Computed values

| Crystal | Space group | Functional | Result |
|---|---|---|---|
| mullite-type Mn2YO5 | - | r2SCAN+U shifted to the HSE06 gap | refractive index n_a at 589 nm 2.24; refractive index n along [010] at λ = 589 nm 2.38; index of refraction along c at a wavelength of 589 nm 2.42 |
| FrMnAtO6 | P312 | r2SCAN+U shifted to the HSE06 gap | refractive index for 589 nm light polarised normal to the c axis 2.26; index of refraction along c at a wavelength of 589 nm 2.01 |
| WFe2Ba3O9 | P-3m1 | r2SCAN+U shifted to the HSE06 gap | refractive index for 589 nm light polarised normal to the c axis 2.30; index of refraction along c at a wavelength of 589 nm 2.27 |
| RbSrCrO4 | P21/m | r2SCAN+U shifted to the HSE06 gap | refractive index at 589 nm nearly normal to the ab plane 1.79; refractive index n along [010] at λ = 589 nm 1.79; refractive index for 589 nm light polarised at an angle of 7° to the a-axis 1.83 |
| VAgSe2 | Pbcm | r2SCAN shifted to the HSE06 gap | refractive index n_a at 589 nm 2.65; refractive index n along [010] at λ = 589 nm 2.44; index of refraction along c at a wavelength of 589 nm 3.59 |
| RhSr2SbO6 | P2_1/c | r2SCAN shifted to the HSE06 gap | refractive index n along [010] at λ = 589 nm 2.56; RI (589 nm, ⊥ bc plane) 2.57; index of refraction along c at a wavelength of 589 nm 2.60 |
| CeH2Cl6 | C2/c | r2SCAN+rVV10 shifted to the HSE06 gap | refractive index for 589 nm light polarised at an angle of 48° to the a-axis 1.89; refractive index n along [010] at λ = 589 nm 2.02; index of refraction at 589 nm for light polarized 38° from the c-axis 2.05 |
| Fe2TlSe2 | Cmcm | r2SCAN shifted to the HSE06 gap | refractive index n_a at 589 nm 4.47; refractive index n along [010] at λ = 589 nm 3.75; index of refraction along c at a wavelength of 589 nm 3.23 |